Crystal	Case	Theory	Remark	d(H–Cl) at the TS (bond formed) [Å]	d(Al–O) at the TS (bond formed) [Å]	Transition-state interatomic distance of the O–H bond broken in the reaction [Å]	Transition-state interatomic distance of the Al–Cl bond broken in the reaction [Å]	Lower limit of the transition-state imaginary frequency [cm^-1]
amorphous InGaZnO4 with 6.9×10¹⁴ OH/cm²	reaction O-AlCl2* + H2O → O-AlCl(OH)* + HCl (co-reactant's ligand exchange; following O-H* + AlCl3 → O-AlCl2* + HCl; the grafted Al is bonded to one O and one OH of the surface), 1.16 nm² slab cell	r2SCAN+rVV10	one patch of a glass that a learned potential made	1.78	1.84	1.07	3.00	27